Compound, Symmetry, System, Functional, Remark, Result
"aqueous conversion of [WCl(OH)4(H2O)]⁻ (octahedral, triplet) to [WCl(OH)4]⁻ (trigonal bipyramidal, triplet)", -, balanced with H2O(l), PBE0-D3(BJ)/SMD//B3LYP-D4 with no outer waters, not checked against measurements, standard Gibbs energy change at 25 °C -6.6 kJ/mol
AlGa3P4, No. 215, "Gd(Ga), atomically ordered alloy", HSE06, -, stable dopant charge state q (the only one) 0.00 e
monoclinic HfO2, P21/c, "Sn on Hf's site next to interstitial Cu, charge 0, spin 1/2, about C1 symmetry, nucleus: Sn with 5 O at 2.03 to 2.21 Å and 1 Cu at 2.45 Å, part of the defect and with the most spin", PBEsol on HSE06 geometries, this charge is never the stable one, local spin population from Voronoi analysis 0.299 electrons
alpha-quartz SiO2, P3221, "Sn on Si's site next to interstitial Li, charge 0, spin 1/2, about C1 symmetry, nucleus: Sn with 4 O at 1.96 to 2.11 Å, part of the defect and with the most spin", r²SCAN on HSE06 geometries, -, local spin population from Voronoi analysis 0.460 electrons
"hydroxylated wurtzite ZnO(0001), with 5.6 bridging OH per nm²", -, "ordered monolayer of the silanetriol C8H20O3Si (O-H* + R-Si(OH)3 → O-Si(OH)2R* + H2O, R = octyl), surface density 3.7 molecules per nm², 2 in each cell", rev-vdW-DF2, "the polar slab has an unscreened field; the silanes aren't cross-linked; protons moved, so the layer isn't quite the equation's product; includes a rearrangement of the surface", number of gauche defects in the tails 0 per cell; average number of bonds to the surface 2.5 per molecule; mean bond length between adsorbate Si and surface O 1.68 angstrom; mean bond length between adsorbate O and surface Zn 2.01 angstrom
Ga vacancy near the interface of amorphous Al2O3 on amorphous InGaZnO4, -, "a-InGaZnO4 side of interface 1, d = 2.2 Å", HSE06, one site in one model; the glass itself may hold the carrier; includes a wider rearrangement of the stack; this method missed its lab check, (+1/0) charge transition level above the a-InGaZnO4 VBM 1.65 eV
NH2NH adsorbed on Rh(111) precovered with 3.0 PF3 per nm², -, 1.01 nm² cell, rev-vdW-DF2, -, sum of net atomic Bader charges over the adsorbate -0.08 e; adsorbate-induced work function change -0.64 eV; highest harmonic vibrational frequency of the adsorbate 3368 1/cm
adsorbed CH3NCH2 on θ-CuAl2(101) with mixed Al/Cu termination, -, -, RPBE//rev-vdW-DF2, the same calculation in rev-vdW-DF2 missed its lab check on binding energies, "harmonic ΔG_ads at 200 °C, 10 Pa 0.69 eV; harmonic ΔG_ads at 300 °C, 10 Pa 0.97 eV; harmonic ΔG_ads at 400 °C, 10 Pa 1.24 eV"
"HF-treated Si(110) (starting termination of one H per top Si, uptake of 1.6 HF per nm²)", -, "recoil ejection of F from the surface, momentum imparted along the outward normal to the topmost atom, F, held to the surface by 1 F-Si bond, 1.25 nm² surface cell at 0 K", RPBE on r²SCAN geometries, the same calculation in r2SCAN missed its lab check on differences between elements' cohesive energies, neutral F removal energy at frozen geometry 6.30 eV
amorphous In-Zn oxide (In:Zn = 1:1), -, "O atom (of a hydroxyl; neighbours Zn at 2.03 Å (which has 4 O), In at 2.22 Å (6 O), In at 2.41 Å (5 O); H at 0.980 Å; 0.98 Å from the defect) at interstitial H (charge +1; as a hydroxyl; nearest metals In at 2.4 Å, Zn at 2.4 Å, In at 2.7 Å, Zn at 2.7 Å and In at 2.7 Å), 1 eV broadening, energy scale calibrated to ZnO's measured peak", r²SCAN with a full core hole, not checked against measurements; a learned potential made the glass, cross section at the 1st of 2 maxima in the O K-edge NEXAFS spectrum 1.16 Mb; cross section at the 2nd of 2 maxima in the O K-edge NEXAFS 0.89 Mb
rutile tin dioxide, -, "Mn(Sn), zero charge, 3 unpaired e⁻, directional avg.", PBEsol (partly with r²SCAN force constants) + T-matrix and Boltzmann transport, the same calculation in r2SCAN missed its lab check; leaves out scattering by the defect's spin or reorientation, critical defect density nc for a 10% loss of lattice thermal conductivity (LTC) at room temperature 6.8e+19 cm⁻³
single zirconium solute atom on a substitutional site 4.6 Å below the (111) surface of platinum, -, -, rev-vdW-DF2, this method missed its lab check on pure metals, substitution energy of Zr for Pt relative to bulk Zr and bulk Pt -4.39 eV
Si2CN4, Aea2, W on C's site, HSE06, "spin-orbit coupling matters here, and is left out; less sure for a partly filled d or f shell; the carriers may be the host's own; a charge may not be stable; the host's gap may be too narrow", (2-/3-) CTL above the VBM 5.07 eV; (2-/3-) CTL below the CBM 0.71 eV
diamond (carbon), -, "C(i), charge -2, Cs symmetry, local vibrational mode: the highest of 3 found about its light atoms, mainly a stretch of C-C", r2SCAN, the structure may be metastable in r2SCAN, change in harmonic wavenumber when the defect's carbon-12 atom is replaced by carbon-13 -18.6 1/cm; harmonic isotopic shift Δν relative to ¹²C on ¹³C labeling of a single site 1.33 Å from the C of the defect -45.3 1/cm
niobium phosphide, No. 109, "unsupported 0.67-nm-thick nanosheet with (100) faces, made, slab of 4 atomic layers, ordered H adlayer (2.6 atoms/nm²) on the top surface, 300 K, transport along [001]", PBEsol + non-self-consistent spin-orbit coupling on rescaled r²SCAN geometries, not checked against measurements, ballistic conductance per unit width 2.69 G₀/nm; conductance per unit cross-section in the ballistic limit 0.314 ×10¹⁵ S/m²; ratio of ballistic conductance per cross-sectional area to that of the bulk 12.6; conductivity relative to bulk at the same constant relaxation time 12.6; ballistic conductance relative to the clean film along the same crystal direction 1.17
"hydroxylated β-Ga2O3(010), with 5.8 terminal OH and 5.8 bridging OH per nm²", -, "reaction O-Sn(tBu)(NMe2)2* + H2O → O-Sn(tBu)(NMe2)(OH)* + HNMe2 (co-reactant's ligand exchange; following O-H* + Sn(tBu)(NMe2)3 → O-Sn(tBu)(NMe2)2* + HNMe2; the grafted Sn is bonded to one O and one OH of the surface), 1.37 nm² cell", r²SCAN+rVV10, -, "lower bound on ν‡ (imaginary mode, absolute value) 964 1/cm"